First-principles data

Crystal & Space group & Functional & Modulus of elasticity in shear [GPa] & Tensile modulus [GPa] \\
\hline
YZrRe2Os2 & Cmc21 & DFT-r2SCAN & 74 & 201 \\
Sn(IO3)4 & P-1 & r2SCAN+rVV10 & 20 & 52 \\
triclinic CuWO4 & - & DFT-r2SCAN & 57 & 148 \\
Rb3BiSe3 & P213 & r2SCAN+rVV10 & 8 & 20 \\
Li2Ni12As7 & P-6 & r2SCAN+rVV10 & 31 & 87 \\
AcNiC2 & Pmc21 & DFT-r2SCAN & 76 & 190 \\
MnSe & P63mc & r2SCAN+rVV10 & 13 & 37 \\
GdBi11Ge12Te36 & C2 & r2SCAN+rVV10 & 13 & 33 \\